Calculated properties

additional O atom in a-Hf₄₁Si₁₁N₄₈, one cell, deepest site, neighbors: Hf (2.05 Å), Hf (2.05 Å), Hf (2.18 Å), ZPE excluded | r2SCAN (remark: not checked against measurements; a most stable site has a host atom moved to another place, and a lower one may have been missed; a learned potential made the glass) | solution energy E_sol at the lowest-energy site (per atom, referenced to triplet O₂ gas): -5.59 eV
additional Cl atom in a-Ti₃₇Al₂₇C₃₆, mean across simulation boxes, uncorrected for zero-point motion | r2SCAN (remark: not checked against measurements; a site's energy may be too low, if the glass itself settled; a most stable site has a host atom moved to another place, and a lower one may have been missed; the glass itself settled at a site, which makes this unsure; a learned potential made the glass) | ΔE_sol per atom from Cl₂(g) at the lowest-energy site: -0.95 eV
additional N atom in a-Ru₇₀Ta₃₀, in one cell, at the most stable site, with nearby atoms Ru 2.03, Ta 2.06, Ta 2.07, Ta 2.17, Ru 2.24 Å away, without zero-point energy | PBEsol on rescaled r2SCAN geometries (remark: not checked against measurements; a learned potential made the glass) | ΔE_sol per atom from N₂(g) at the lowest-energy site: -1.68 eV
an extra F atom in amorphous TiN, mean over cells, without zero-point energy | RPBE on rescaled r2SCAN geometries (remark: not checked against measurements; the glass itself settled at a site, which makes this unsure; a most stable site has a host atom moved to another place, and a lower one may have been missed; a cell of the glass isn't fully settled; a learned potential made the glass) | ΔE_sol per atom from F₂(g) at the lowest-energy site: -4.31 eV
additional Ar atom in a-WN, in one cell, at the most stable site, with nearby atoms W 2.54, N 2.59, N 2.62, N 2.64, N 2.68, W 2.90, W 2.92, W 3.15, W 3.19 Å away, without zero-point energy | r2SCAN (remark: not checked against measurements; a most stable site has a host atom moved to another place, and a lower one may have been missed; a learned potential made the glass) | solution energy at the most stable site per atom, from Ar gas: 4.65 eV
an extra H atom in amorphous Ta75Si25, mean over cells, without zero-point energy | PBEsol on rescaled r2SCAN geometries (remark: the same calculation in r2SCAN missed its lab check on diffusion barriers; a learned potential made the glass) | ΔE_sol per atom from H₂(g) at the lowest-energy site: -0.60 eV
additional Cl atom in a-TiSi, single model, ground-state site, Ti neighbours (2.40, 2.43, 2.44, 2.51, 2.70 Å), ZPE not included | RPBE on rescaled r2SCAN geometries (remark: not checked against measurements; a site's energy may be too low, if the glass itself settled; a most stable site has a host atom moved to another place, and a lower one may have been missed; a learned potential made the glass) | ΔE_sol per atom from Cl₂(g) at the lowest-energy site: 0.15 eV
additional H atom in a-Ru₈₀P₂₀, one cell, deepest site, neighbors: Ru (1.74 Å), Ru (1.83 Å), Ru (2.11 Å), ZPE excluded | RPBE on rescaled r2SCAN geometries (remark: the same calculation in r2SCAN missed its lab check on diffusion barriers; a learned potential made the glass) | ΔE_sol per atom from H₂(g) at the lowest-energy site: 0.06 eV